Computed values

Within PET-OMAD-S+D3(BJ) (machine-learned potential), trigonal GaGeS₃ in P3̄1m, no. 162 is found to have an E_f of -0.54 eV atom⁻¹.

tetragonal PdNiSn₂ in P4mm, no. 99 was studied in PBEsol, where its E_f equals -0.29 eV atom⁻¹.

tetragonal CrCo₂CuN in P4/mmm, no. 123 was studied in SevenNet-l3i5 (machine-learned potential), where its E_f equals -0.13 eV atom⁻¹.

Pb2Cd3SnTe6 in P3m1 was studied in r2SCAN, where its E_f equals -0.41 eV atom⁻¹.